First-principles data

Within r²SCAN with HSE06 band edges, vanadium on the strontium site in ordered Ba₀.₂₅Sr₀.₇₅O in Cmmm (2b site (0.5, 0, 0), under growth conditions most favorable to the defect) is found to have a formation energy (E_F = E_g/2) of -0.24 eV.
Within r²SCAN with HSE06 band edges, Mg on In's site in Cu2ScInO4 in P-3m1 (in the growth that favours it most) (remark: further charges may be stable) is found to have a formation energy (E_F = E_g/2) of 0.06 eV.
Within r²SCAN with HSE06 band edges, lead on the bismuth site in BaBi₂B₄O₁₀ in P2₁/c (4e site, x = 0.27, y = 0.65, z = 0.63, in the growth limit that most favours the defect) is found to have a formation energy (E_F = E_g/2) of -0.16 eV.
Within r²SCAN with HSE06 band edges, La on Ba's site in Ba3SrSb2O9 in P-1 (site 2i at 0.01 1.0 0.25, in the growth that favours it most) is found to have a formation energy (E_F = E_g/2) of 0.41 eV.